We ran PBE0-D3(BJ)/SMD//B3LYP-D4 on the aqueous-phase oxidation of the silicon–germanium bond in SiH(GeH₃)₂-GeH₃ (a model cluster for SiGe) using H₂O₂ as the oxidant along with NH₃ (3 further explicit waters, etchant at 1 mol/L, its parts already together, multistep oxidation) (remark: this method missed its lab check) and found that its ΔG of the reactant complex vs. separated reactants (25 °C) is 25.7 kJ/mol, its G_rel of the 1st TS (forming Si–O bond, 25 °C, zero at separated reactants) is 67.6 kJ/mol, its ΔGIM relative to the sum of the isolated reactants (adduct intermediate, T = 25 °C) is 57.6 kJ/mol, its Gibbs free energy of TS2 (Ge–O bond formation, Si–Ge and O–O bond cleavage) relative to the separated reactants at 25 °C is 74.2 kJ/mol and its G(product complex) − G(separated reactants) at 25 °C is -367.1 kJ/mol. We ran HISS on near-interface N_O in an a-HfO₂/a-In₃GaZn₂O₈ stack (0.5 Å into the amorphous In3GaZn2O8 from interface 1, at a site bonded to 1 Ga + 1 Hf + 1 Zn, Fermi level at the VBM of amorphous In3GaZn2O8, against N2 molecules and O2 molecules) (remark: one site in one model; includes a wider rearrangement of the stack; not converged with the cell's size; not checked against measurements) and found that its formation energy, charge state +5 is -5.00 eV, its formation energy, charge state +3 is -0.68 eV and its formation energy, charge state +2 is 1.26 eV. We ran r2SCAN ΔSCF on a Cd substitutional on Mg (Cd_Mg) in magnesia (charge 0, atom: Mg with 6 O at 2.01 to 2.11 Å, 4.2 Å from the defect) (remark: such values missed their lab check, which had only other elements; the frozen core may make Mg's shifts 10 to 20% too large) and found that its Mg 2p BE shift vs. pristine crystal is -0.17 eV, its initial-state contribution to the Mg 2p core-level shift relative to the perfect crystal is -0.14 eV and its core-hole screening component of the magnesium 2p XPS chemical shift vs. the defect-free crystal is -0.03 eV. We ran PBEsol on r2SCAN geometries on interstitial Fe (Feᵢ) in tantalum hemicarbide in P3̄m1 (remark: not checked against measurements) and found that its solution energy of Fe relative to bulk Fe is 4.03 eV. When N on O's site in hexagonal La2O3 in P-3m1 (net spin 1 μB at charge +6 and 0 μB at charge +5, in a metastable form at charge +5) is calculated with HISS (remark: it has rearranged away from the named sites; one charge is never the lowest (negative U); an unsure charge correction; such values missed their lab check), the relaxation energy in charge state +6, from the equilibrium geometry of charge state +5 is 1.63 eV, the S (q = +6, from the q = +5 geometry) is 46, the effective harmonic phonon energy of the q = +6 potential energy curve in the +6/+5 configuration coordinate diagram is 32 meV, the relaxation energy in charge state +5, from the equilibrium geometry of charge state +6 is 1.84 eV, the S (q = +5, from the q = +6 geometry) is 48 and the effective harmonic phonon energy of the q = +5 potential energy curve in the +6/+5 configuration coordinate diagram is 36 meV. When a single Y adatom on the Rh(111) surface is calculated with RPBE (remark: the same calculation in r2SCAN+rVV10 missed its lab check on metal adatoms), the adatom binding energy relative to the free atom (negative = bound) is -5.719 eV. We ran r2SCAN on HSE06 geometries on Al on Zr's site next to Ti on Hf's site in HfZrO4 in Pc (polar orthorhombic phase, Hf and Zr in alternate (001) planes, charge -2, spin 1/2, about C1 symmetry, nucleus: O with 1 Ti at 2.03 Å, 1 Zr at 2.06 Å and 1 Hf at 2.11 Å, 2.03 Å from the atom with the most spin) and found that its quadrupolar coupling constant χ of oxygen-17 is 1.66 MHz and its net spin within the atom's Voronoi cell is 0.009 electrons. We ran GGA-PBEsol on Co_Al at the Σ11 (113)[11̄0] STGB in L1₂ Al₃Sc (0.9 solute atoms per nm²) (remark: the solute's site lies off the boundary plane; the functionals differ on the solute's moment) and found that its cobalt solute magnetic moment is 0.37 μB. When a Ga atom (bonded to 5 O at 1.87 to 2.15 Å) in amorphous phase of In-Ga-Zn-O with 1:1:4 cation stoichiometry (defect-free, quenched sample 6) is calculated with r²SCAN (remark: such values missed their lab check; a learned potential made the glass), the ⁷¹Ga QCC (C_Q) is 11.6 MHz and the electric-field-gradient (EFG) asymmetry η is 0.36. When the loss of one H atom from adsorbed CNH to the Pt(111) surface, leaving CN* and H* is calculated with harmonic transition-state theory on rev-vdW-DF2 (remark: this method missed its lab check on barriers), the base-10 logarithm of the forward reaction rate constant in s⁻¹ at 200 °C is 1.8, the base-10 logarithm of the forward reaction rate constant in s⁻¹ at 300 °C is 3.7, the base-10 logarithm of the forward reaction rate constant in s⁻¹ at 400 °C is 5.0 and the log10 of the backward rate constant in site⁻¹ s⁻¹ at 300 °C and unit coverages is 7.8. When the recoil ejection of Cu from the surface of adsorbate-free Cu₂O(111) (kick along the outward normal to the Cu atom, which has 1 Cu-O bond to the surface and lies 1.23 Å below the highest atom, 1.24 nm² cell at 0 K) is calculated with r2SCAN+rVV10 on r2SCAN geometries (remark: not checked against measurements), the energy to remove a neutral Cu atom to infinity without relaxation is 3.97 eV. We ran r2SCAN ΔSCF on r2SCAN+rVV10 geometries on an F atom (in C5H3F6O2; bonded to C; one of 6 alike) of reacted hexafluoroacetylacetone (enol) (turned into C5H3F6O2 (with H from the slab, on Si)) on H–Si(110) (one Si–H bond per top-layer atom) (coverage 0.80 per nm²) (remark: not checked against measurements; other products may be lower) and found that its ΔEB(F 1s) vs. F bonded to C in gas-phase Hhfac, mean of 6 alike atoms is -1.48 eV, its initial-state part of the F 1s shift (relative to F bonded to C in gaseous Hhfac, a mean over 6 such atoms) is -0.58 eV and its final-state (screening) part of the F 1s shift (relative to F bonded to C in gaseous Hhfac, a mean over 6 such atoms) is -0.90 eV. When a Si dangling bond (backed by two O and one Si) with added S near the interface of SiO2 on Si0.75Ge0.25(110) strained to Si (1.4 Å into the amorphous SiO2 from interface 1) is calculated with HISS (remark: one site in one model; one charge is only metastable; a lower structure may be missing; the passivant also bonds to other atoms; the same calculation in HSE06 missed its lab check), the E(0/-1) − EV, with EV of Si₀.₇₅Ge₀.₂₅ is -0.20 eV. We ran r²SCAN on a free-standing wire, 1.16 nm across and running along [21̄1̄0], of Cu₂Al₃ in P3̄m1 (30 atoms per repeat, as Al18Cu12) (remark: not checked against measurements; magnetic here, unlike the bulk, perhaps spuriously) and found that its excess energy with respect to bulk at 0 K is 0.500 eV per atom and its effective surface energy γ_eff at 0 K (excess energy per nominal area) is 1.61 J/m2. We ran GGA-PBEsol on charge-compensated Sr-doped tetragonal Hf₀.₇₅Zr₀.₂₅O₂ (P42/nmc) with Sr on 3.12% of cation sites and vacancies on 1.56% of O sites (stress-free, one quasi-random Hf23Zr8SrO63 cell) (remark: the same calculation in r2SCAN+rVV10 missed its lab check; the tetragonal cell is distorted, and is tetragonal only on average) and found that its ΔE vs. Pca2_1 is 29.6 meV per formula unit. When a free-standing wire, 1.54 nm across and running along [110], of niobium metal in Im3̄m (48 atoms per repeat) is calculated with PBEsol on rescaled r2SCAN geometries (remark: not checked against measurements), the excess energy with respect to bulk at 0 K is 0.754 eV per atom and the effective surface energy γ_eff at 0 K (excess energy per nominal area) is 2.60 J/m2. When a C atom (in C2H6N; bonded to 3 H and N; one of 2 alike) of reacted SiH(NMe2)3 (split into C4H13N2Si (on Hf and O) and C2H6N (on Hf)) on pristine monoclinic HfO₂(001) (coverage 0.95 per nm²) is calculated with r2SCAN ΔSCF on r2SCAN+rVV10 geometries (remark: its lab check passed, but had no case like this; the surface is metastable, as it has a lower form; other products may be lower), the C 1s BE (vs. E_vac of the adsorbate-free surface, one-point calibration to experiment) is 290.63 eV. We ran PBEsol on r2SCAN geometries on Rh vacancy migration in rhodium aluminide in Pm3̄m (self-diffusion, rich limits set by the pure elements or spontaneous vacancies, ignoring other compounds) (remark: the same calculation in r2SCAN missed its lab check; diffusion in real samples may be far faster) and found that its activation energy for diffusion including vacancy formation in the rhodium-rich limit is 5.45 eV and its activation energy for diffusion including vacancy formation in the aluminum-rich limit is 3.51 eV. We ran LAK on r2SCAN geometries on an In atom (bonded to 6 O; 3.80 Å from the defect) at interstitial H (charge -1; as H on metal; nearest metals In at 1.8 Å, In at 1.9 Å, Zn at 2.6 Å, In at 3.2 Å and Zn at 3.5 Å) in amorphous In-Zn oxide (In:Zn = 2:1) (remark: such values missed their lab check, which had only other elements; a learned potential made the glass; usually not the lowest form at this charge) and found that its ¹¹⁵In quadrupolar coupling constant C_Q is 165 MHz. When a short-circuited Pt(001)/PbTiO₃(001)/Pt(001) capacitor with a tetragonal P4mm film (17 cation planes thick, ending in PbO, fcc Pt strained to fit the film, abrupt single-domain model, with Ba in place of all the outermost cations at its top interface, at the bottom electrode) is calculated with r2SCAN+rVV10 (remark: this method missed its lab check; carriers spilled into the film in r2SCAN+rVV10, so barriers and fields reflect a pinned band edge, not the interface; includes any change in the interface's bonding), the n-type SBH difference between polarization states (away from minus toward the electrode) is 0.24 eV and the effective screening length λ is 0.014 Å. When one Zr atom filling a monovacancy 5.2 Å beneath the Mo(111) surface is calculated with RPBE on rescaled rev-vdW-DF2 geometries (remark: the same calculation in rev-vdW-DF2 missed its lab check on pure metals), the E_f(Zr_Mo) with respect to solid Zr and Mo is 0.12 eV. We ran PBEsol on HSE06 geometries on interstitial Mo (Moᵢ) in gallium(III) nitride (charge +1, spin 1/2, about C3v symmetry, nucleus: Mo with 6 N at 2.25 to 2.36 Å and 6 Ga at 2.30 to 2.69 Å, part of the defect and with the most spin) and found that its net spin within the atom's Voronoi cell is 0.720 electrons. When N₂H₄* → 2 NH₂* on Cp-precovered Ru(101̄5) (1.8 Cp/nm²) (1.69 nm² cell) is calculated with r2SCAN+rVV10//rev-vdW-DF2 (remark: the same calculation in rev-vdW-DF2 missed its lab check on clean surfaces' barriers; the clean surface's cell may differ in width), the change in transition-state energy from the clean surface, with both energies relative to the gas is 0.25 eV. We ran r2SCAN on HSE06 geometries on Hf on Al's site next to Si on Al's site in alpha-Al2O3 in R-3c (charge +1, spin 1/2, about C3 symmetry, nucleus: Al with 6 O at 1.83 to 2.05 Å, 3.37 Å from the atom with the most spin, mean of 3 alike) (remark: this charge is never the stable one; the isotropic part lacks core polarization) and found that its ²⁷Al isotropic hyperfine coupling constant is 3.95 MHz and its b(²⁷Al) = (A∥ − A_iso)/2 is 0.49 MHz. We ran r²SCAN on an O atom (bonded to 4 Zn; 3.35 Å from the defect) at an O vacancy holding one H (charge +1; as H on metal; the missing O was bonded to 4 Zn; nearest metals Zn at 1.6 Å, Zn at 2.0 Å, Zn at 2.1 Å, Zn at 2.9 Å and Zn at 3.5 Å) in non-crystalline Ga-Zn oxide of metal composition Ga:Zn = 1:5 (remark: not checked against measurements; a learned potential made the glass; without the cell's charged background, about 0.2 eV higher per unit of positive charge; with the core hole its sign may differ) and found that its O 1s binding energy shift in the initial-state approximation, relative to the O mean in the pristine film is 0.12 eV and its change in the atom's initial-state O 1s binding energy on introducing the defect is 0.07 eV. When the H-H pair (Hᵢ–Hᵢ) in aluminum arsenide (charge 0, atom: As with 4 Al at 2.46 to 2.49 Å, 2.5 Å from the defect) is calculated with PBEsol ΔSCF on r2SCAN geometries (remark: such values missed their lab check; one k-point can split like atoms by about 0.3 eV), the As 3d BE shift vs. pristine crystal is 0.01 eV. When Co diffusing by the vacancy mechanism in trinickel silicide in Pm3̄m (on Ni's site, paired with a vacancy of Ni, rich limits set by the pure elements or spontaneous vacancies, ignoring other compounds) is calculated with optB86b-vdW on r2SCAN geometries (remark: the same calculation in r2SCAN missed its lab check; an upper bound; diffusion in real samples may be far faster), the activation energy for diffusion including vacancy formation in the nickel-rich limit is 2.66 eV and the activation energy for diffusion including vacancy formation in the silicon-rich limit is 2.06 eV. When an unsupported (100) film with a thickness of 1.67 nm, made of platinum dialuminide in Fm3̄m (11 atomic layers, both faces Al-terminated) is calculated with PBEsol on rescaled r2SCAN geometries (remark: not checked against measurements), the energy per atom relative to the bulk crystal at 0 K (excess atoms referenced to Al metal) is 0.183 eV per atom and the excess energy normalised by nominal surface area (T = 0 K, extra atoms referred to aluminum metal) is 1.43 J/m2. We ran ωB97M-V/SMD//B3LYP-D4 on the first intermediate in the aqueous cleavage of the Si-C bond of Si(OH)3-CH3 (a cluster model of a low-k organosilicate) by acid hydrolysis with H3O⁺ (6 further explicit waters, etchant at 1 mol/L, dissociative path; at this point: with the bond broken and nothing in its place) and found that its WBI of the Si–C bond to the leaving group is 0.04, its intrinsic atomic orbital (IAO) charge on the Si center is 1.98 e and its IAO charge q(C) of the leaving atom is -0.67 e. When the reaction CpH* → (Cp)* + H* on Al-terminated D023-ZrAl3(110) is calculated with r2SCAN+rVV10//rev-vdW-DF2 (remark: not checked against measurements), the energy of reaction with all species adsorbed separately is -0.28 eV. When Cu replacing W at the coincidence heterointerface of the tetragonal polymorph of WSi₂, (110) face, and the N-terminated (111) face of TiN (one solute atom per 0.71 nm², matched at 4:9 surface cells, rotated by 0.2°, TiN strained by 1.2% and 0.4%) is calculated with r²SCAN (remark: not checked against measurements; an idealized interface, with no sites tried inside the TiN; the fracture surfaces are metastable), the FS segregation energy on the TiN side of the fracture with respect to substitutional solute in bulk WSi₂ (negative favors segregation) is -3.74 eV. We ran harmonic transition-state theory on optB88-vdW//rev-vdW-DF2 on the reaction TiCpCl3* → TiCpCl2* + Cl* on Si-terminated C54-TiSi2(111) precovered with 8.8 Cl per nm² (1.36 nm² cell) (remark: the same calculation in rev-vdW-DF2 missed its lab check on clean surfaces' barriers; the surface itself rearranges; the layer rearranges into a lower form than its reference; the layer has a lower arrangement that the search missed; counts from the reactant's rearranged layer; the top may be too high, as its layer is in a higher form than the reactant's; the search may have missed a lower arrangement of the layer; may include a further rebuilding of the surface; no saddle, and the path may rise further; may be too fast, as any rise to the separated fragments isn't counted) and found that its base-10 logarithm of the forward reaction rate constant in s⁻¹ at 200 °C is -11.0, its base-10 logarithm of the forward reaction rate constant in s⁻¹ at 300 °C is -7.1 and its base-10 logarithm of the forward reaction rate constant in s⁻¹ at 400 °C is -4.3.